Simulation summary

Formula, Symmetry, Case, Theory, Remark, Result
"wz-GaN:Zn,Ti with 25% Zn and 25% Ti as percentages of all cation sites", -, "no applied stress, one SQS realization with cell contents Ga24Zn12Ti12N48, uniformly poled (one domain)", DFT-LDA, the same calculation in r2SCAN+rVV10 missed its lab check, "piezoelectric strain constant d33 6.2 pm/V; piezoelectric strain constant d31 -2.8 pm/V; piezoelectric strain constant d15 -3.2 pm/V; piezoelectric strain coefficient d33,f of a laterally clamped film, along c 3.81 pm/V"
"erbium-doped Hf0.5Zr0.5O2 in the polar Pca2_1 phase, Er on 6.25% of cation sites with compensating V_O on 1.56% of O sites", -, "stress-free, Hf15Zr15Er2O63 SQS supercell, one configuration", GGA-PBEsol, not checked against measurements, lattice constant a 5.252 Å; cell parameter b 5.049 Å; c 5.083 Å
OH adsorbed on the Mo(111) surface, -, -, optB88-vdW//rev-vdW-DF2, the same calculation in rev-vdW-DF2 missed its lab check, formation energy relative to H2O(g) and H2(g) -1.34 eV
solute Si(NH2)2F-N(SiH3)2 in liquid H2O, -, "reactant, before attack at the bond written as a dash", B3LYP-D4/C-PCM, -, Si–N(leaving group) distance 1.726 Å
gaseous PFBr⁻, -, "singlet, anion of: bromofluorophosphorus", r2SCAN-D4//ωB97X-D3(BJ), -, relative electronic energy of the triplet (singlet = 0) 0.11 eV
free-standing (111) slab of polar orthorhombic (Pca21) Hf0.5Zr0.5O2 with 5 cation layers, -, "polar axis c, Hf and Zr in alternate planes, with 1 × (O²⁻ added on the positive face and O²⁻ taken off on the negative face) per 45 Å² cell", r2SCAN+rVV10, not checked against measurements; it may have no barrier to the lower form; only metastable, mean cation q_Bader (cation layer 1 from the +P face) 2.61 e; mean cation q_Bader (cation layer 2 from the +P face) 2.66 e; mean cation q_Bader (cation layer 3 from the +P face) 2.66 e; mean cation q_Bader (cation layer 4 from the +P face) 2.66 e; mean cation q_Bader (cation layer 5 from the +P face) 2.63 e
clean W(110), -, "reaction Mo(CO)6 → Mo(CO)5* + CO* at a full inhibitor layer of N,N-dimethylaniline (bound by PhNMe2 → C8H10N* + ½ H2; 2.0 per nm²), 1.48 nm² slab cell, gas phase at 10 Pa", transition-state theory on optB88-vdW//r2SCAN+rVV10, not checked against measurements; with estimated vibrations, "Arrhenius activation energy referenced to the adsorbed state at 250 °C 0.57 eV; log10 of the first-order rate constant for reaction of the adsorbed species, in s⁻¹, at 250 °C 7.6; log10 of the back-reaction rate constant in s⁻¹ at 250 °C -5.7; log10 of the reaction probability at 250 °C -5.8"
clean Ru(0001), -, "reaction HfCpCl3 → Hf(C5H5)Cl2* + Cl* (HfCpCl3 = trichloro(cyclopentadienyl)hafnium) at a full inhibitor layer of aniline (bound by aniline → C6H6N* + ½ H2; 1.9 per nm²), supercell area of 1.57 nm²", r2SCAN+rVV10, "an unconfirmed saddle; the inhibitors move aside, over an unknown barrier", Bader charge of the reacting Hf atom at the transition state 2.04 e; Bader charge of the reacting Cl atom at the transition state -0.62 e
initially bare (-111) surface of monoclinic ZrO2 with sulfur replacing 3.0 oxygen atoms per square nanometer, -, cell area 1.33 nm², RPBE//r2SCAN+rVV10, -, "vacuum potential energy step change from the unmodified surface, relative to the deep-slab potential 0.92 eV"
a free-standing (001) film of 12 cation layers cut from polar orthorhombic (Pca21) HfO2, -, "polar axis c, 1×2 cell, with 1 × (O²⁻ added on the positive face and O²⁻ taken off on the negative face) per 52 Å² cell", r2SCAN on r2SCAN+rVV10 geometries, not checked against measurements, "E_surf (mean of both faces) 2.07 J/m^2; E − E(bulk monoclinic P21/c) 343.6 meV per cation; polymorph energy of the bulk from which the slab was cut, measured from the monoclinic (P21/c) bulk 61.7 meV per cation; E_vac(P+ face) − E_vac(P− face) 0.03 eV"
gas-phase ion-pair dissociation e⁻ + BH2(CF3) → BH(CF3)⁺ + H⁻ + e⁻, -, -, PBE0-D3(BJ)//ωB97X-D3(BJ), not checked against measurements, 0 K thermochemical limit for the reaction 12.76 eV
alpha-Al2O3, -, "W interstitial defect (W_{i}), charge 0, atom: Al with 6 O at 1.82 to 2.04 Å, 4.7 Å from the defect", r2SCAN ΔSCF, "such values missed their lab check, which had only other elements", Al 2p core-electron binding energy shift (ΔCEBE) relative to the pristine lattice 0.35 eV; Al 2p initial-state CLS vs. defect-free bulk 0.38 eV; final-state term of the Al 2p CLS (referenced to the defect-free bulk) -0.03 eV
arsenic-doped 4H-SiC (P6_3mc) with [As_C] = 3.8×10²⁰ cm⁻³ (0.781% of that sublattice), -, "periodic supercell, dopant charge state q = 0, h site next to 4 Si, undoped r2SCAN cell parameters, site point group 3m, SOC not included", r2SCAN meta-GGA, "not checked against measurements; another form is close in energy, and other methods may prefer it", number of delocalised electrons contributed per dopant 1
wurtzite OZn, "P6_3mc, #186", "Li on the Zn site paired with N on the O site (LiZn–NO), charge -1, C3v symmetry, atom: the defect's N, with 3 Zn and 1 Li as neighbours", r2SCAN meta-GGA, -, on-site force constant along the stiffest axis (all other atoms fixed) 17.8 eV/Å²; intermediate principal value of the onsite force-constant tensor Φ_ii (all other atoms clamped) 17.7 eV/Å²; smallest eigenvalue of the on-site force-constant matrix with all other atoms held fixed 6.03 eV/Å²
zero-bias junction of FE Hf0.5Zr0.5O2(001) (Pca2_1) with Ta-terminated TaN(111) on both sides, -, "8 cation monolayers, chemically ordered, rocksalt TaN epitaxially strained to the ferroelectric, atomically sharp interfaces, monodomain, P referenced to the Fm-3m fluorite phase", r2SCAN+rVV10, the same calculation in HSE06 missed its lab check; an electrode reconstructed, Φ_n (P pointing away from the interface) 1.08 eV; Φ_n (P pointing toward the interface) 1.73 eV; φ_Bp at the interface where P points from the electrode into the film 3.55 eV; hole Schottky barrier height with polarization pointing toward the interface 2.90 eV
"1.85 at.% Sn-substituted Ge (Fd-3m, impurity density 8.1×10²⁰ cm⁻³)", -, "non-SOC calculation, ordered array of neutral impurities, host at its undoped r2SCAN lattice constants, conduction band edge defined at L", r2SCAN meta-GGA, not checked against measurements, "conduction electron group velocity as a fraction of the undoped band's at the filling level for one electron per dopant atom, corrected for folding by the dopant superlattice 1; retained spectral weight (unfolded conduction band, at the level for 1 electron/dopant) 99 %; site-projected CB weight on Sn (at the filling level for 1 electron/dopant) 1.5 %; contribution of the replaced host atom to the conduction band before doping, at the Fermi level for one electron per dopant 1.9 %"
bond scission of adsorbed CCHCHO that gives CHCHC* and O* on iridium (111), -, -, harmonic transition-state theory on r2SCAN+rVV10//rev-vdW-DF2, the same calculation in rev-vdW-DF2 missed its lab check on barriers, "log10 k_fwd (s⁻¹) at 200 °C -3.7; log10 k_fwd (s⁻¹) at 300 °C -0.8; log10 k_fwd (s⁻¹) at 400 °C 1.2; log10(k_rev/s⁻¹) at 300 °C, per site at unit coverages 0.9"
tetragonal GeO2, -, "Al on the Ge site (AlGe), q = -1, without phonon-carrier scattering, orientational average", PBEsol (partly with r2SCAN force constants) + T-matrix and Boltzmann transport, the same calculation in r2SCAN missed its lab check on dopants that give free carriers; the defect's scattering is probably a little low, κ_lat(300 K) at a defect concentration of 1×10¹⁷ cm⁻³ 44.9 W m⁻¹ K⁻¹; κ_lat(300 K) at a defect concentration of 1×10¹⁸ cm⁻³ 44.9 W m⁻¹ K⁻¹; κ_L at room temperature with 1 × 10¹⁹ defects/cm³ 44.6 W m⁻¹ K⁻¹; phonon thermal conductivity at room temperature and a defect density of 1 × 10²⁰ cm⁻³ 41.6 W m⁻¹ K⁻¹; κ_L at room temperature with 1 × 10²¹ defects/cm³ 29.6 W m⁻¹ K⁻¹
reaction H2* → 2 H* on Si-terminated TiSi(210) (axes b < c < a), -, -, RPBE//rev-vdW-DF2, not checked against measurements, "energy change of the surface reaction, each species adsorbed on its own 0.01 eV"
zinc-blende GeSi, "F-43m, #216", "B on the Ge site paired with P on the Si site (BGe–PSi), ordered phase of the alloy, minimum-energy defect configuration at each q", HSE06 hybrid DFT, not checked against measurements, "one third of the trace of the isotropic elastic dipole tensor, Tr(P)/3, in the 0 charge state (positive if the defect expands the lattice) -12.8 eV"
free-standing fluorite (Fm-3m) CeO2(110) slab with 8 cation layers, -, with 1 adsorbed H2O per face in a 42 Å² surface unit cell, PBEsol on r2SCAN+rVV10 geometries, the same calculation in r2SCAN+rVV10 missed its lab check, "E_surf (mean of both faces, relative to the crystal and free H2O at 0 K) 0.79 J/m^2; E_ads per H2O on the clean slab (negative if exothermic) -0.948 eV"
Aurivillius-phase SrBi2Ta2O9, Cmc21, In on Sr's site, HSE06 hybrid DFT, the host's gap is unsure; this method missed its lab check, ε(+/-) − E_v 3.21 eV; E_c − ε(+/-) 0.57 eV
"Si(100)-(2×1), with one F on each dimer atom", -, "etch step (*Si)2(*SiF)Si• + CHF3(g) → (*Si)2(*SiF)SiF + CHF2(g) (the dangling bond taking F from CHF3), 1.18 nm² cell", RPBE//r2SCAN+rVV10, not checked against measurements, "ΔE_ads before reaction (negative if bound) 0.18 eV; reaction energy from the separated reactants to the separated products -0.19 eV; energy change from the separated reactants to the products as adsorbed, desorption not included -0.01 eV; product desorption energy -0.19 eV"
gaseous CuF(vtms), -, name: fluoro(vinyltrimethylsilane)copper, ωB97X-D3(BJ), -, ZPE 4.300 eV
a-InGaZnO4 with interstitial O, -, "at a site where it rests at charge 0 as a peroxide ion, with O bonded to In at 2.12 Å, In at 2.16 Å, and O bonded to In at 2.11 Å", HSE06 hybrid DFT, "a learned potential made the glass; not checked against measurements, and a related check on crystals missed; a single hole may be bound too weakly; one site in one model", E_c − ε(0/-) 0.94 eV; E_c − ε(-/2-) 1.20 eV; ε(0/-) − E_v 1.63 eV; ε(-/2-) − E_v 1.36 eV
4H-CSi, -, "Al on the C site (AlC), polytype 4H, site C_h, q = -1, N_def = 1E20 cm^-3, carrier scattering excluded, direction-averaged", HSE06 (partly with r2SCAN force constants) + T-matrix and Boltzmann transport, "the same calculation in r2SCAN missed its lab check on dopants that give free carriers; from a small supercell, whose images affect the defect strongly", phonon thermal conductivity at room temperature with the defect's mass mismatch but unchanged force constants 408 W m⁻¹ K⁻¹
"(P, N) co-doped rutile TiO2 with 2 P replacing Ti and 2 N replacing O in 8 formula units", -, "lowest-energy arrangement identified, unstressed, C2, a ≤ b in the ideal rutile setting, single-domain constant-strain response at 0 K", DFT-LDA, "the same calculation in r2SCAN+rVV10 missed its lab check; the rutile cell is partly reconstructed; the cell is polar, so this may be a frozen ferroelectric's response; undoped rutile TiO2 comes out much too soft", effective dielectric constant along the c axis over a ±1 MV/cm field range 51.9; induced polarization along c at 1 MV/cm 4.51 μC/cm²; stored energy density at 1 MV/cm along the c axis 2.24 J/cm³
Sr4In2N, I41/amd, r2SCAN structure, r2SCAN + Boltzmann transport with a constant mean free path, this method missed its lab check; so anisotropic that a polycrystal's value can lie far from the mean, "295 K ordinary Hall coeff. (low field, B along a, − for electrons, + for holes) 20.3 ×10⁻¹⁰ m³/C; initial slope dρ_H/dB of the ordinary Hall resistivity at 295 K for B ∥ c (negative if electron-like) 9.51 ×10⁻¹⁰ m³/C; direction-averaged ordinary low-field Hall coefficient R_H at 295 K (negative for electrons) 16.7 ×10⁻¹⁰ m³/C"
gas-phase ion-pair dissociation e⁻ + SnFCl → SnCl⁺ + F⁻ + e⁻, -, -, ωB97M-V//ωB97X-D3(BJ), not checked against measurements, 0 K thermochemical limit for the reaction 8.89 eV
gaseous P(SH)⁻, -, "doublet, anion of: (sulfanyl)phosphorus", ωB97X-D3(BJ), -, Hirshfeld charge of the phosphorus atom -0.69 e; net Hirshfeld charge on the hydrosulfide ligand -0.31 e; unpaired spin population on phosphorus from Hirshfeld analysis 0.85; Hirshfeld spin population on the sulfanyl ligand 0.15
amorphous Si3N4 with 4.3 NH2 and 4.3 NH per nm², -, "reaction Ru(dmbd)(CO)3 → RuC9H10O3(NH2)* (in which the surface's Si-N bond parts, with what it took from the surface in brackets; Ru(dmbd)(CO)3 = tricarbonyl(2,3-dimethylbutadiene)ruthenium) at a full inhibitor layer of acetic acid (bound by AcOH + NH2* → C2H3O2* + NH3; 4.3 per nm²), less one molecule per cell,, 1.16 nm² cell", HSE06-D3(BJ)//r2SCAN+rVV10, not checked against measurements; its edge-sharing tetrahedra may be unusually reactive; one patch of a glass that a learned potential made; the slab has a lower form, "reaction energy to the adsorbed products, relative to the separated reactants -0.65 eV"
"W/Ge(100)-p(2×2) (single adatom, clean surface with buckled dimers)", -, with any surface reaction taken into account, r2SCAN+rVV10, "this method missed its lab check; it reacts with the surface, and a lower structure may well be missing", energy required to remove the adatom from the surface to vacuum as a free atom 5.48 eV